HSEsol run on Hf4Cr (I4/m), on the lattice of Ta4Cr finished: density of states within about 0.2 eV of the Fermi energy = 0.750 states/eV per atom
r2SCAN meta-GGA run on HfSnO4 (C2/c), +0.75% biaxial strain in the (100) plane finished: longest O bond length in the first coordination shell = 2.219 Å, strain perpendicular to the (100) plane = -0.413 %
HSE06 hybrid DFT run on silver indium gallium fluoride Ag2InGaF6 (C2/m, No. 12), in the Ag2AuGaF6 lattice finished: calculated VBM–CBM gap = 2.27 eV
r2SCAN+SOC run on PtCu2 (Fm-3m), on the lattice of PtAl2 finished: density of states within about 0.2 eV of the Fermi energy = 0.411 states/eV per atom
r2SCAN+D3(BJ) run on GeSnO4 (Cc) finished: V/N = 18.1 Å³ per atom
MACE-MPA-0 (machine-learned potential) run on beryllium magnesium sulfide BeMg3S4 (I-42m, No. 121) finished: V/N = 20.7 Å³ per atom
r2SCAN meta-GGA run on ZnAu2GeS3Te (Cm, No. 8) (remark: without LO-TO splitting) finished: highest-frequency Γ mode without LO–TO splitting = 360 cm-1
PET-OMAD-S (machine-learned potential) run on Ga4C2SSe (I-4, No. 82) (remark: without LO-TO splitting) finished: highest-frequency Γ mode without LO–TO splitting = 697 cm-1
HSE06 hybrid DFT run on lanthanum silver oxide LaAgO2 (P63/mmc, No. 194) finished: ΔH_f = -2.33 eV/atom
Stillinger-Weber (force field) run on greenockite (CdS) finished: lowest optical-branch frequency at the BZ center (negative for an imaginary mode) = 96.48 cm-1
PET-MAD-S 1.6 (machine-learned potential) run on intermetallic Sc4AuZn3 (P4/mmm, No. 123) finished: ΔH_f = -0.55 eV/atom
r2SCAN meta-GGA run on Cd4S2SeTe (P-4m2) finished: electron effective mass m* = 0.11 m_0
HSE06 hybrid DFT run on barium indium oxide Ba3InO5 (I4/mcm, No. 140) finished: calculated VBM–CBM gap = 0.00 eV
HSEsol run on intermetallic BaPd2Zn (R-3m, No. 166) finished: calculated VBM–CBM gap = 0.00 eV
DFT (PBEsol) run on B2AlP2As (I-4m2, No. 119) finished: ΔH_f = -0.17 eV/atom
r2SCAN meta-GGA run on InCuSiTe4 (I-4, No. 82) finished: hole effective mass (harmonic mean over directions) = 0.283 m_0
DFT (PBEsol) run on rock-salt MgO, uniaxial strain ∥ [110]: +1.6% finished: lowest optical-branch frequency at the BZ center (negative for an imaginary mode) = 363.7 cm-1
DFT (PBEsol) run on Au2AsPO8 (C2), +2.4% uniaxial strain along [010] finished: V/N = 15.2 Å³ per atom
DFT (PBEsol) run on NbTa2CN2 (Pm, No. 6), strained +1.5% in shear between [100] and [010] finished: lowest optical-branch frequency at the BZ center (negative for an imaginary mode) = 131.1 cm-1
DFT (PBEsol) run on lanthanum nickel aluminum germanide LaNiAl4Ge2 (R-3m, No. 166), ε_biax = -2% in the (0001) plane (remark: without LO-TO splitting) finished: highest-frequency Γ mode without LO–TO splitting = 329 cm-1
DFT-LDA run on PtV2S4Se2 (P3m1, No. 156), in the Sn2PtS4Se2 lattice finished: density of states within about 0.2 eV of the Fermi energy = 0.753 states/eV per atom, spin polarization P close to the Fermi level = 85.73 %, maximum site-projected spin moment = 1.249 μB
DFT-LDA run on intermetallic W3Ta (Pm-3n, No. 223) finished: ΔH_f = 0.12 eV/atom
DFT (PBEsol) run on AlCaGeH (P3m1, No. 156) finished: polycrystalline shear modulus in the Voigt-Reuss-Hill approximation = 40.70 GPa, VRH Young's modulus = 97.87 GPa, elastic constant C11 = 149.6 GPa, elastic constant C12 = 47.09 GPa, elastic constant C13 = 24.85 GPa
vdW-DF2 run on CaNa2SbH (P4/mmm, No. 123) finished: lowest optical-branch frequency at the BZ center (negative for an imaginary mode) = 88.14 cm-1